zinc-blende InAs (#216), substitutional aluminum on the indium site (AlIn), charge-neutral by HSE06 hybrid DFT -> distance from Al to As (the 4 nearest As) 2.50 Å, stretching force constant between Al and As (the 4 nearest As) 4.8 eV/Å²